Computed values

Compound	Symmetry	Functional	Remark	Result
cadmium selenide (CdSe)	R3m, rhombohedral	Stillinger-Weber (force field)	-	lowest optical phonon at the zone centre (negative if imaginary) 34.72 cm⁻¹
Sn$_2$V$_5$Zr	P$\bar{4}$m2, tetragonal	r²SCAN	-	density of states within about 0.2 eV of the Fermi level 1.014 states/eV per atom
Ga$_6$P$_3$As$_2$Sb	P3m1, trigonal	PET-MAD-S 1.6 (machine-learned potential)	without LO-TO splitting	highest zone-center phonon frequency 373 cm⁻¹
PbCaSe$_2$	R$\bar{3}$m, rhombohedral	PET-OMat-S (machine-learned potential)	-	lowest optical phonon at the zone centre (negative if imaginary) 57.87 cm⁻¹